Calculated properties

| compound | symmetry | case | functional | remark | result |
|---|---|---|---|---|---|
| antiperovskite Ba3SnO | Pm-3m | La substituting for Ba, 4.17% La | DFT-r2SCAN | - | cell parameter a 5.451 Å; ⟨d⟩ from the doped site to its 2 NNs 2.407 Å; ΔV_atom/V_atom -0.903 % |
| V7Cr | I4/mmm | nickel-for-chromium substitution (Ni_Cr), sublattice concentration 1/4 | DFT-PBEsol | - | substitution energy E_sub -0.64 eV |
| NiSn2 | Fm-3m | neutral Sn vacancy, 24-atom cell, Ni-rich | r2SCAN+rVV10 | doubtful | formation energy E_f 0.98 eV |
| Y2TeSe | R3m | neutral antisite tellurium on the selenium sublattice (Te_Se), 28-atom cell, μi = μi(pure element) | PET-OMAD-S (machine-learned potential) | - | formation energy E_f 1.21 eV |
| Sc4InC2S | P-6m2 | - | DFT-PBEsol | - | volume per atom 16.6 Å³/atom |
| Hf5VRu4 | P4/mmm | (110) surface, 9.1 Å film | HISS | - | theoretical energy band gap 0.00 eV |
| Cd5SSe3Te | Cm | neutral S-on-Se antisite (site 2 of 3), 30-atom cell, from the pure elements | r2SCAN+rVV10 | - | formation energy E_f -0.17 eV |
| TaO2I | Cmcm | sheet, 2L | r2SCAN+D3(BJ) | - | electron affinity 4.80 eV |
| Rb3CrH6 (110) | Fm-3m | 9.3 Å thin film | DFT-HSE06 | - | magnetic moment per atom 0.30 μB/atom |
| Ti3Pd4In2 (10-10) | P-3m1 | 11.5 Å thin film | DFT-PBEsol | - | work function φ 4.22 eV |
| SrAg2Al5 | Immm | - | DFT-r2SCAN | - | cell parameter a 4.177 Å; unit-cell parameter b 7.490 Å; c 10.13 Å |
| monoclinic Ba2BiSbO6 (010) | - | 6.0 Å thin film | DFT-HSE06 | - | theoretical energy band gap 3.71 eV |
| SrHN (110) | I4mm | 10.6 Å thin film | HSE12 | - | theoretical lowest direct bandgap 2.177 eV |
| Ti2Ir | I4/mmm | - | DFT-PBEsol | - | elastic stiffness coefficient c13 145.8 GPa; elastic stiffness coefficient c33 276.1 GPa; elastic stiffness coefficient c44 129.9 GPa; ν_VRH 0.275; longitudinal wave velocity of the polycrystalline aggregate 5.604 km/s; speed of sound (shear waves, polycrystal) 3.124 km/s |
| MgHfBi | - | (100) film, ~11 Å thick ({110} of the parent tetragonal lattice) | DFT-PBEsol | - | electronic density of states near the Fermi level (within about 0.2 eV) 0.497 states/eV per atom |
| Nb4W3Mo2 (10-10) | P-3m1 | 3.9 Å thin film | SevenNet-l3i5 (machine-learned potential) | - | specific surface energy 2.74 J m-2 |